Computed values

With r2SCAN+rVV10 with dielectric-dependent hybrid r2SCAN band edges, we obtain for cubic Ge (110) on top of cubic GaP (110) a VBO (Ge relative to GaP) of 1.24 eV. In experiments on the interface of Ge with GaP, the valence band offset is 0.8 eV (in size, photoemission).
Calculations on P-3m1 PtSe2(0001) on Fm-3m CeO2(111) with r2SCAN+rVV10 (remark: this method failed a lab check: work of separation) yield a work of separation of 0.56 J/m^2.
Calculations on ScPt on ZnO(10-10) with r2SCAN with HSE06 band edges (remark: this method failed its lab check) yield an n-SBH of -0.31 eV and a p-SBH of 2.81 eV.
With r2SCAN+rVV10, we obtain for a film of zinc-blende ZnTe (110) on tetragonal AgAlSe2 (101) a work of separation of 0.26 J/m^2, a closest atomic contact across the interface of 2.45 Å and an interfacial dipole of -0.37 eV.